Simulation summary

reconstruction of the F-bearing fluorinated (-111) facet of m-HfO2, after HF adsorption (0.8 molecules nm⁻²), simulation cell with a 1.31 nm² cross-section parallel to the surface
functional: r2SCAN+rVV10
remark: a rebuilt layer, which a real surface needn't reach
average Bader charge on added F atoms coordinated to 2 Hf: -0.76 e
mean F-Hf bond length for added F bonded to 2 Hf: 2.186 Å

restructured fluorinated hexagonal La2O3(0001) bearing F, with 5.0 HF nm⁻² adsorbed, simulation cell with a 1.20 nm² cross-section parallel to the surface
functional: r2SCAN+rVV10
remark: a rebuilt layer, which a real surface needn't reach
average Bader charge on added H atoms coordinated to 1 O: 0.56 e
mean H-O bond length for added H bonded to 1 O: 0.962 Å

1.3 nm⁻² HCl adsorbed on β-Si3N4(0001) with 6.0 nm⁻² OH and 6.0 nm⁻² NH, simulation cell with a 1.50 nm² cross-section parallel to the surface
functional: r2SCAN+rVV10
remark: a rebuilt layer, which a real surface needn't reach; the starting surface has a lower form
average Bader charge on added Cl atoms coordinated to 1 Si: -0.80 e
mean Cl-Si bond length for added Cl bonded to 1 Si: 2.052 Å

initially bare monoclinic WO3 (001) surface at a HCl coverage of 2.8 nm⁻², simulation cell with a 1.08 nm² cross-section parallel to the surface
functional: r2SCAN+rVV10
average Bader charge on added Cl atoms coordinated to 1 W: -0.54 e
mean Cl-W bond length for added Cl bonded to 1 W: 2.390 Å

H-passivated Ge(110) (one H per top Ge atom) in which 0.7 H/nm² have been swapped for Br, simulation cell with a 1.36 nm² cross-section parallel to the surface
functional: r2SCAN+rVV10
average Bader charge on added Br atoms coordinated to 1 Ge: -0.49 e
mean Br-Ge bond length for added Br bonded to 1 Ge: 2.362 Å

initially bare Rh(100), after adsorbing 10.5 H per nm², 1.15 nm² cell
functional: r2SCAN+rVV10
remark: its electronic state is in doubt; r2SCAN+rVV10's magnetism here may be an artefact
average Bader charge on added H atoms coordinated to 2 Rh: -0.15 e
mean H-Rh bond length for added H bonded to 2 Rh: 1.751 Å

diamond(100)-(2×1), with one H on each dimer atom, after replacing 1.0 H per nm² by Cl, simulation cell with a 1.01 nm² cross-section parallel to the surface
functional: r2SCAN+rVV10
average Bader charge on added Cl atoms coordinated to 1 C: -0.33 e
mean Cl-C bond length for added Cl bonded to 1 C: 1.821 Å

initially clean α-MoO3(010) surface after adsorption of 5.4 HCl molecules per nm², simulation cell with a 1.29 nm² cross-section parallel to the surface
functional: r2SCAN+rVV10
remark: a rebuilt layer, which a real surface needn't reach; the slab may be too thin
average Bader charge on added H atoms coordinated to 1 O: 0.66 e
mean H-O bond length for added H bonded to 1 O: 1.004 Å

α-quartz SiO2(0001) carrying 9.7 F/nm², where 2.8 O/nm² were each replaced by 2 F, simulation cell with a 1.44 nm² cross-section parallel to the surface
functional: r2SCAN+rVV10
average Bader charge on added F atoms coordinated to 1 Si: -0.86 e
mean F-Si bond length for added F bonded to 1 Si: 1.570 Å

initially bare Si0.5Ge0.5(100)-p(2×2) with buckled dimers after adsorption of 6.5 H per nm², simulation cell with a 1.23 nm² cross-section parallel to the surface
functional: r2SCAN+rVV10
remark: one random arrangement of the alloy
average Bader charge on added H atoms coordinated to 1 Ge: -0.30 e
mean H-Ge bond length for added H bonded to 1 Ge: 1.537 Å

Ir(111), with a quarter layer of O in fcc hollows (2×2), after adsorbing 15.7 F per nm², 1.02 nm² cell
functional: r2SCAN+rVV10
remark: a rebuilt layer, which a real surface needn't reach
average Bader charge on added F atoms coordinated to 1 Ir: -0.50 e
mean F-Ir bond length for added F bonded to 1 Ir: 1.878 Å

silver (111) surface, bare before adsorption, with 3.5 × 10¹⁴ S atoms/cm² adsorbed, simulation cell with a 0.86 nm² cross-section parallel to the surface
functional: r2SCAN+rVV10
mean atoms-in-molecules (AIM) charge on added S attached to 3 Ag in an fcc hollow: -0.55 e
d_avg(S–Ag) for fcc-hollow S adatoms each bound to 3 Ag: 2.427 Å

GaN(10-10) whose top Ga and N atoms carry one NH2 and one H respectively, after F has displaced 2.0 NH2 per nm², simulation cell with a 0.99 nm² cross-section parallel to the surface
functional: r2SCAN+rVV10
average Bader charge on added F atoms coordinated to 1 Ga: -0.78 e
mean F-Ga bond length for added F bonded to 1 Ga: 1.803 Å

ruthenium (10-10) surface, bare before adsorption, with 4.4 × 10¹⁴ F atoms/cm² adsorbed, simulation cell with a 0.92 nm² cross-section parallel to the surface
functional: r2SCAN+rVV10
remark: its electronic state is in doubt; r2SCAN+rVV10's magnetism here may be an artefact
average Bader charge on added F atoms coordinated to 2 Ru: -0.64 e
mean F-Ru bond length for added F bonded to 2 Ru: 2.096 Å

GaAs(110) slab, initially bare, with F surface coverage of 1.5 atoms per square nanometre, simulation cell with a 1.35 nm² cross-section parallel to the surface
functional: r2SCAN+rVV10
remark: a rebuilt layer, which a real surface needn't reach
average Bader charge on added F atoms coordinated to 2 Ga: -0.77 e
mean F-Ga bond length for added F bonded to 2 Ga: 1.924 Å